At the DFT-HSE06 level, monoclinic BiSbO2I2 (space group Cm, monoclinic) shows a calculated Eg (direct) of 2.56 eV.